Calculated properties

niobium carbide (Nb₂C) (space group Pnma) by WC -> near-Fermi-level density of states (DOS, window half-width ≈ 0.4 eV) 0.447 states/eV per atom
magnesium cobalt silicide (MgCo₆Si₆) (space group P6/mmm), lattice parameters set to MgCo₆Ge₆ values by DFT (LDA) -> near-Fermi-level density of states (DOS, window half-width ≈ 0.4 eV) 0.630 states/eV per atom
titanium tantalum silicide (TiTaSi) (space group Pnma) by DFT-PBEsol -> near-Fermi-level density of states (DOS, window half-width ≈ 0.4 eV) 0.578 states/eV per atom
Al₅BN₃P₃ (space group Cm), pressurized to 3 GPa by DFT-PBE -> near-Fermi-level density of states (DOS, window half-width ≈ 0.4 eV) 0.073 states/eV per atom